Computed values

Calculations on Pca2₁ ZrO$_{2}$ with 6.25% Ba on cation sites, compensated by vacancies on 3.12% of O sites (biaxially strained (+2%) (111) film, single Zr$_{30}$Ba$_{2}$O$_{62}$ SQS, coherent polarization reversal through the tetragonal structure) with r2SCAN+rVV10 (remark: not checked against measurements; the polar phase is strongly distorted; the tetragonal structure is distorted; the reversed state isn't stable) yield a kinetic barrier to reach the tetragonal polymorph of 16.1 meV per formula unit.
Calculations on Pca2₁ ZrO$_{2}$ with 6.25% Sr on cation sites, compensated by vacancies on 3.12% of O sites (biaxially strained (0%) (001) film, single Zr$_{30}$Sr$_{2}$O$_{62}$ SQS, coherent polarization reversal through the tetragonal structure) with HSE06 on r2SCAN+rVV10 geometries (remark: not checked against measurements; the tetragonal structure is distorted; the reversed state isn't stable) yield a kinetic barrier to reach the tetragonal polymorph of 17.3 meV per formula unit.
With HSE06 on r2SCAN+rVV10 geometries, we obtain for Pca2₁ Hf$_{0.5}$Zr$_{0.5}$O$_{2}$ with 12.5% Tb on cation sites, compensated by vacancies on 3.12% of O sites (unstressed, one Hf$_{14}$Zr$_{14}$Tb$_{4}$O$_{62}$ SQS, uniform polarization inversion, polar → tetragonal → reversed polar) (remark: not checked against measurements; the tetragonal structure is distorted; the reversed state isn't stable) a kinetic barrier to reach the tetragonal polymorph of 25.5 meV per formula unit.
Calculations on Pca2₁ ZrO$_{2}$ with 6.25% Ca on cation sites, compensated by vacancies on 3.12% of O sites (biaxially strained (0%) (111) film, single Zr$_{30}$Ca$_{2}$O$_{62}$ SQS, coherent polarization reversal through the tetragonal structure) with r2SCAN+rVV10 (remark: not checked against measurements; the polar phase is strongly distorted; the tetragonal structure is distorted; the reversed state isn't stable) yield a kinetic barrier to reach the tetragonal polymorph of 5.1 meV per formula unit.